Computed values

HSE06 (partly with r2SCAN force constants) + T-matrix and Boltzmann transport predicts that Pt on Ga's site in β-Ga2O3 (space group C2/m) (octahedral Ga site, charge +1, no free-carrier scattering, 1e20 defects/cm³) (remark: the same calculation in r2SCAN missed its lab check on dopants that give free carriers; the defect's scattering is probably a little low) has a defect contribution to the mean phonon scattering rate at 1.5 THz of 1.8 ns⁻¹, a defect contribution to the mean phonon scattering rate at 2 THz of 6.3 ns⁻¹, a defect contribution to the mean phonon scattering rate at 3 THz of 22 ns⁻¹, a defect contribution to the mean phonon scattering rate at 4 THz of 40 ns⁻¹ and a defect contribution to the mean phonon scattering rate at 6 THz of 40 ns⁻¹. HSE06 (partly with r2SCAN force constants) + T-matrix and Boltzmann transport predicts that O in an interstitial position in gallium nitride (charge -2, defect conc. 1E20 cm-3, w/o free-carrier scattering) (remark: the same calculation in r2SCAN missed its lab check on dopants that give free carriers; the defect's scattering is probably a little low) has a defect contribution to the mean phonon scattering rate at 1 THz of 0.23 ns⁻¹, a defect contribution to the mean phonon scattering rate at 1.5 THz of 1.2 ns⁻¹, a defect contribution to the mean phonon scattering rate at 2 THz of 4.4 ns⁻¹, a defect contribution to the mean phonon scattering rate at 3 THz of 42 ns⁻¹, a defect contribution to the mean phonon scattering rate at 4 THz of 98 ns⁻¹ and a defect contribution to the mean phonon scattering rate at 6 THz of 77 ns⁻¹. r2SCAN + T-matrix and Boltzmann transport predicts that Se replacing P in indium phosphide (charge +1, defect conc. 1E20 cm-3, w/o free-carrier scattering) (remark: this method missed its lab check on dopants that give free carriers; the defect's scattering is probably a little low) has a defect contribution to the mean phonon scattering rate at 0.5 THz of 0.015 ns⁻¹, a defect contribution to the mean phonon scattering rate at 1 THz of 0.48 ns⁻¹, a defect contribution to the mean phonon scattering rate at 1.5 THz of 12 ns⁻¹, a defect contribution to the mean phonon scattering rate at 2 THz of 25 ns⁻¹ and a defect contribution to the mean phonon scattering rate at 3 THz of 6.7 ns⁻¹. PBEsol (partly with r2SCAN force constants) + T-matrix and Boltzmann transport gives H in an interstitial position in indium nitride (charge +1, defect conc. 1E20 cm-3, w/o free-carrier scattering) (remark: the same calculation in r2SCAN missed its lab check on dopants that give free carriers; the defect's scattering is probably a little low; from a small supercell, whose images affect the defect strongly; the host's gap nearly or wholly closes in this functional; rough, as an atom is too loosely held to be harmonic) a defect contribution to the mean phonon scattering rate at 0.5 THz of 0.018 ns⁻¹, a defect contribution to the mean phonon scattering rate at 1 THz of 0.36 ns⁻¹, a defect contribution to the mean phonon scattering rate at 1.5 THz of 3.2 ns⁻¹, a defect contribution to the mean phonon scattering rate at 2 THz of 32 ns⁻¹, a defect contribution to the mean phonon scattering rate at 3 THz of 42 ns⁻¹ and a defect contribution to the mean phonon scattering rate at 4 THz of 29 ns⁻¹.